Simulation summary

At the r²SCAN+rVV10 level, orthorhombic Ba2InTiSe5 (space group Cmc2_1, #36) shows a mean spins with what they induce (Ti) of 1 μB.